Simulation summary

When a (11-20) slab of Y2CSe (space group R-3m, No. 166) (thickness t = 3.7 Å) is calculated with PBEsol, the E_surf is 1.14 J/m².

When a slab model of the (001) surface of yttrium arsenide (YAs) (film thickness ~12 Å) is calculated with PBEsol, the workfunction is 4.05 eV.

When ZnTe (F-43m) is measured, the band gap is 2.26 eV (298 K). When ZnTe (space group F-43m) is calculated with PBEsol, the computed smallest direct gap is 1.185 eV.

We ran PBEsol on the (100) surface of Li2GeO3 (space group Cmc21) (4.8 Å film) and found that its ionization energy is 6.09 eV.

We ran HSE06@PBE on a (11-20) slab of α-lithium gallate (thickness t = 4.3 Å) and found that its ionization energy is 6.76 eV.

When copper replacing manganese in rutile-type manganese(II) fluoride (1 out of 8) is calculated with PBE, the total spin moment ms of the cell is 4 μ_B and the maximum site-projected spin moment is 4.566 μ_B.

We ran LAK on MgNiH2 (space group P4/mmm) (under +1% of biaxial strain in the (001) plane (on the ordered crystal's own axes)) and found that its DOS near EF (about ±0.4 eV) is 0.176 states/eV per atom.

We ran PBE on a (010) slab of HfZrTiN3 (space group Imm2, No. 44) (thickness t = 6.7 Å) and found that its E_surf is 1.33 J/m².

We ran PBEsol on a (100) slab of TiNbO4 (space group Cmmm, No. 65) (thickness t = 6.6 Å) (remark: doubtful: it includes the strain energy of another functional's geometry) and found that its E_surf is 0.66 J/m².

We ran PBE on a two-dimensional crystal of VSnS2Se2 and found that its DOS near EF (about ±0.4 eV) is 0.556 states/eV per atom, its degree of spin polarisation around EF is 53.09 % and its maximum site-projected spin moment is 0.985 μ_B.

We ran PBE0@PBE on NaLi7B4O10 (space group P1, No. 1) and found that its computed band gap Eg is 6.94 eV.

We ran r2SCAN on In3As2Sb (space group I-4m2) and found that its formation energy is -0.32 eV atom⁻¹.